- BaSiF6 (barium fluorosilicate) in R-3, rhombohedral: r2SCAN+D3(BJ)-ATM static dielectric constant 9.2
- tetragonal zircon BiVO4 in I41/amd, -0.8% biaxial strain in the (001) plane: GGA-PBEsol static dielectric constant 35.0; vs experiment: unstrained BiVO4 (C2/c): static permittivity = 68 (ceramic, microwave frequency)
- Li4Ba2Ca2SbAs3 in Cm: GGA-PBEsol (remark: doubtful: it relaxed to a cell whose proportions differ from the given one's by over 8%) static dielectric constant 26.4
- ordered Mg0.2Zn0.8Se in I-4m2, tetragonal, (001)-plane biaxial strain: -3%: r²SCAN static dielectric constant 8.7
- K2 Pt1 S2 in Cmc21, orthorhombic: r²SCAN static dielectric constant 8.2
- BaSr2Pb3S6 in C2/m, on the lattice of BaCa2Pb3S6: r²SCAN static dielectric constant 24.8
- Ge1 O7 Sc2 Si1 in Cm, monoclinic: GGA-PBEsol static dielectric constant 11.7
- Ra1 Se2 in C2/c, monoclinic, at the lattice parameters of RaS2: GGA-PBEsol (remark: doubtful) static dielectric constant 16.3
- Ba2 I2 Mg1 Se2 in I4/mmm, tetragonal, at the lattice parameters of Ba2MgS2I2: GGA-PBEsol static dielectric constant 14.1
- SrCa2As2 in P-3m1, +1.2% biaxial strain in the (0001) plane: r2SCAN+D3(BJ)-ATM static dielectric constant 13.1
- Na4SiCN4 in C2/m: r²SCAN static dielectric constant 8.1
- ordered CsAcSe1.5S0.5 in Pm, monoclinic: GGA-PBEsol static dielectric constant 12.2